Computed values

Task: estimate the GGA-PBE result for NiAl3 (nickel trialuminide) (No. 187).
Answer: density of states N(E) averaged over approximately EF ± 0.2 eV 0.408 states/eV per atom and mean Fermi speed 5.916 10⁵ m/s